Ti2OsO6 (space group P21/c) by r2SCAN+U => bulk modulus 245 GPa
Li3FeN2 (space group Ibam) by DFT (r2SCAN) => bulk modulus 94 GPa
Ni6O5(OH)2 (space group R-3m) by r2SCAN+U+rVV10 => bulk modulus 141 GPa
AlB2-type NbB2 (space group P6/mmm) by DFT (r2SCAN) => bulk modulus 296 GPa
NaZr2TiSe6 (space group P-31m) by DFT (r2SCAN) => bulk modulus 27 GPa
Ag3F8 (space group P21/c) by r2SCAN+rVV10 => bulk modulus 37 GPa
Co3CuN (space group Pm-3m) by DFT (r2SCAN) => bulk modulus 214 GPa
Ac2Cu2O5 (space group Pbam) by r2SCAN+U => bulk modulus 137 GPa
V11Mn8Al5 (space group Cmmm) by DFT (r2SCAN) => bulk modulus 105 GPa
LiNi2Ga3O7 (space group C2/m) by r2SCAN+U => bulk modulus 92 GPa
L10 NiPt by DFT (r2SCAN) => bulk modulus 234 GPa
Cr2GeC MAX phase (space group P63/mmc), no spin by DFT (r2SCAN) => bulk modulus 218 GPa [observed: Cr2GeC (P63/mmc): bulk modulus = 169 GPa (anvil cell compression)]
ZnCoFe4O8 (space group F-43m) by r2SCAN+U => bulk modulus 184 GPa
BaMn2P2 (space group I4/mmm) by DFT (r2SCAN) => bulk modulus 55 GPa
Co6Pd3C (space group P63/mmc) by DFT (r2SCAN) => bulk modulus 170 GPa
GdMo16O44 (space group P1) by r2SCAN+U => bulk modulus 36 GPa
MnRhBe2 (space group Fm-3m) by DFT (r2SCAN) => bulk modulus 176 GPa
TaV2O6 (space group Pc) by r2SCAN+U => bulk modulus 223 GPa
Mn2BN (space group P63/mmc) by DFT (r2SCAN) => bulk modulus 139 GPa
MnP-type VAs (space group Pnma) by DFT-PBEsol => bulk modulus 157 GPa
TiO2 (space group Pnma) by DFT (r2SCAN) => bulk modulus 23 GPa [observed: TiO2 (tetragonal): bulk modulus = 210.2 GPa (single crystal, 293 K, Reuss value from single-crystal elastic constants)]
NaRaP (space group P63/mmc) by DFT (r2SCAN) => bulk modulus 33 GPa
Tb13Cr3Ge2Te12 (space group P4mm) by DFT (r2SCAN) => bulk modulus 64 GPa
Na2Mn(SeO4)2·2H2O (space group P21/c) by r2SCAN+U => bulk modulus 42 GPa